Calculated properties

Calculations on Ag₂Mg₃Sc [P6₃/mmc] with r2SCAN meta-GGA yield a Sc 3d PDOS per atom integrated over occupied states of 2.0, a band center ε_3d − EF of occupied Sc states of -1.23 eV, an Ag 4d PDOS per atom integrated over occupied states of 9.8 and a band center ε_4d − EF of occupied Ag states of -5.25 eV.
With r2SCAN+U, we obtain for MnZn₂SrF₈ [I4̄] a Zn 3d PDOS per atom integrated over occupied states of 9.9, a mean energy of the filled zinc 3d states measured from the valence band edge of -3.81 eV, a Mn 3d PDOS per atom integrated over occupied states of 5.1, a mean energy of the filled manganese 3d states measured from the valence band edge of -1.05 eV, a F 2p PDOS per atom integrated over occupied states of 5.8 and a mean energy of the filled fluorine 2p states measured from the valence band edge of -3.17 eV.
Calculations on Sn₄Mg [P2₁/c] with r2SCAN meta-GGA yield a Sn 5s PDOS per atom integrated over occupied states of 1.5, a band center ε_5s − EF of occupied Sn states of -7.19 eV, a Sn 5p PDOS per atom integrated over occupied states of 2.7 and a band center ε_5p − EF of occupied Sn states of -2.79 eV.
Calculations on Y2CoRhGa4 [Amm2] with r2SCAN meta-GGA yield a Ga 4s PDOS per atom integrated over occupied states of 1.1, a band center ε_4s − EF of occupied Ga states of -6.65 eV, a Ga 4p PDOS per atom integrated over occupied states of 2.2 and a band center ε_4p − EF of occupied Ga states of -2.84 eV.
Calculations on ZnNi₄Sb [C2/m] with r2SCAN meta-GGA yield a Sb 5p PDOS per atom integrated over occupied states of 3.7 and a band center ε_5p − EF of occupied Sb states of -5.39 eV.
Calculations on InLa₆Sb [P4/mmm] with r2SCAN meta-GGA yield an In 5p PDOS per atom integrated over occupied states of 2.2, a band center ε_5p − EF of occupied In states of -1.18 eV, a Sb 5s PDOS per atom integrated over occupied states of 1.5, a band center ε_5s − EF of occupied Sb states of -9.45 eV, a Sb 5p PDOS per atom integrated over occupied states of 3.5 and a band center ε_5p − EF of occupied Sb states of -2.86 eV.
Calculations on NbFeMg₂O₆ [R3] with r2SCAN+U yield a Fe 3d PDOS per atom integrated over occupied states of 5.6, a mean energy of the filled iron 3d states measured from the valence band edge of -5.47 eV, a Nb 4d PDOS per atom integrated over occupied states of 2.5, a mean energy of the filled niobium 4d states measured from the valence band edge of -3.92 eV, an O 2p PDOS per atom integrated over occupied states of 5.2 and a mean energy of the filled oxygen 2p states measured from the valence band edge of -2.41 eV.
With r2SCAN meta-GGA, we obtain for TlAu₃Cs₄ [Pmm2] a Tl 6p PDOS per atom integrated over occupied states of 2.2 and a band center ε_6p − EF of occupied Tl states of -1.51 eV.